Calculations on TlGdCu2F8 [I422, no. 97] with r²SCAN yield a net magnetization of 0.75 μ_B/atom. With r2SCAN+rVV10, we obtain for CsRb2Au3As2 [R-3m, no. 166] a net magnetization of 0.00 μ_B/atom. Calculations on LiCu2SbS4 [I-42m] with HSE yield a net magnetization of 0.00 μ_B/atom. With r²SCAN, we obtain for YRhP [P-62m, no. 189] a net magnetization of 0.00 μ_B/atom. With GGA-PBE, we obtain for RuGa2 [P6_222, no. 180] a net magnetization of 0.00 μ_B/atom. Calculations on LiRhSnO4 [Imma, no. 74] with r²SCAN yield a net magnetization of 0.00 μ_B/atom. With r2SCAN+rVV10, we obtain for Rb2CdSiTe4 [I-42m, no. 121] a net magnetization of 0.00 μ_B/atom. Calculations on FeCrWO6 [Cmmm, no. 65] with GGA-PBE yield a net magnetization of 0.00 μ_B/atom. With r2SCAN+rVV10, we obtain for TiSeI [P3m1, no. 156] (remark: the magnetic order is undecided) a net magnetization of 0.33 μ_B/atom. With r²SCAN, we obtain for Pr2Ta2O7Cl2 [C2/m, no. 12] (remark: 4f moments left out) a net magnetization of 0.00 μ_B/atom. With r2SCAN+rVV10, we obtain for LaOsTcO6 [P312, no. 149] a net magnetization of 0.00 μ_B/atom. With HSE, we obtain for okayamalite (Ca2SiB2O7) a net magnetization of 0.00 μ_B/atom.